Computed values

At the SevenNet-0 (machine-learned potential) level, Pd5Pt (Cmmm) shows a mean atomic volume of 15.5 Å3/atom.
At the AM05 level, Mo2Pd5Ir (Amm2) shows a mean density of states in a window of roughly ±0.2 eV centred on E_F of 0.776 states/eV per atom.
According to PBEsol, MgCd2ZnO4 (R3m) (+5.4% shear strain between [0001] and [11-20]) has a strain energy of 1.900 meV per atom and a shear component of the stress tensor of 0.822 GPa.
At the SCAN+rVV10 level, Ni3In2Sn (P6/mmm, hexagonal) shows a mean density of states in a window of roughly ±0.2 eV centred on E_F of 0.516 states/eV per atom.
According to r2SCAN, MgCdZn4O6 (Pmm2, orthorhombic) has a lowest optical-branch frequency at the BZ center (negative for an imaginary mode) of 52.56 1/cm, an average lattice thermal conductivity at 300 K of 14.75 W/mK and a directionally averaged lattice thermal conductivity at 300 K without isotope scattering of 15.73 W/mK.
According to DD-r2SCANH, LuAt3 (Cmcm, orthorhombic) (at the lattice parameters of LaAt3) has a calculated lowest direct band-gap energy E_dir of 2.613 eV.
At the r2SCAN-L level, FeB-type HfSi (at 7.5 gigapascals) shows a mean density of states in a window of roughly ±0.2 eV centred on E_F of 0.211 states/eV per atom.
According to BEEF-vdW, ZnI2 (P-3m1) (on the lattice of ZnAt2) has a calculated energy band gap of 2.04 eV. When unstrained ZnI2 (I41/acd) is measured, the band gap is 4.75 eV.
According to PET-OMat-S (machine-learned potential), Au6SnSb (Fm-3m, cubic) (remark: without LO-TO splitting) has a highest phonon wavenumber at q = 0 (without LO–TO splitting) of 115 1/cm.
According to r2SCAN, Ag2InBS4 (I-4) (+3% biaxial strain in the (001) plane) has a lowest optical-branch frequency at the BZ center (negative for an imaginary mode) of 26.46 1/cm, an average high-frequency dielectric constant of 6.782 and a zero-frequency electronic refractive index (directional average) of 2.604.
At the rev-vdW-DF2 level, 2H-TaSe2 (P63/mmc) (+1.6% uniaxial strain along [1-100], other dimensions held) (remark: without LO-TO splitting) shows a highest phonon wavenumber at q = 0 (without LO–TO splitting) of 254 1/cm.
At the LDA level, AgCu2Al (I-4m2, tetragonal) shows a mean density of states in a window of roughly ±0.2 eV centred on E_F of 0.302 states/eV per atom and a mean Fermi speed of 9.869 10⁵ m/s.
According to SOGGA, TiSnSe4 (P2221) (on the lattice of TiSnS4) has a calculated lowest direct band-gap energy E_dir of 0.568 eV.
At the HSE06 level, NaLuBi2O6 (R3, rhombohedral) shows a calculated energy band gap of 1.86 eV.
According to mBEEF, Sr2Au2ZnSi5 (Amm2, orthorhombic) (uniaxial strain ∥ [100]: +0.5%) has a mean atomic volume of 19.6 Å3/atom.
According to GFN1-xTB (tight binding), GeSi3 (R3m) (+0.8% biaxial strain in the (0001) plane) has a strain energy of 1.499 meV per atom and an average of the two in-plane principal stresses (tension taken as positive) of 1.322 GPa.
At the r2SCAN level, HfTaGa (Ima2, orthorhombic) shows a mean density of states in a window of roughly ±0.2 eV centred on E_F of 0.351 states/eV per atom, a Drude ħω_p (rms average over x, y and z) of 3.119 eV and a ρ_0λ averaged over transport directions of 23.61 10⁻¹⁶ Ω m².
According to r2SCAN, AuCuSn (I4/mmm, tetragonal) has a mean density of states in a window of roughly ±0.2 eV centred on E_F of 0.277 states/eV per atom.
According to PET-OMAD-S (machine-learned potential), MgGeN2 (R-3m, rhombohedral) (uniaxial strain ∥ [11-20]: +0.5%) has a mean atomic volume of 9.5 Å3/atom.
According to HSE06, FePtCu2 (P4mm, tetragonal) has a mean density of states in a window of roughly ±0.2 eV centred on E_F of 0.334 states/eV per atom, a spin polarization near E_F of -30.48 % and a max. atomic spin moment m_s of 3.424 μ_B.
At the r2SCAN+D3(BJ) level, InFBrI (R3m, rhombohedral) shows an average electron effective mass of 0.21 m₀.
According to HISS, La2Co2AlSi (P4mm, tetragonal) has a mean density of states in a window of roughly ±0.2 eV centred on E_F of 0.345 states/eV per atom.
At the LDA level, SnGe3Si6 (Imm2) shows a mean atomic volume of 21.3 Å3/atom.
According to r2SCAN, ordered Sc0.5Ga0.5N (P2/m, monoclinic) (remark: without LO-TO splitting) has a highest phonon wavenumber at q = 0 (without LO–TO splitting) of 714 1/cm.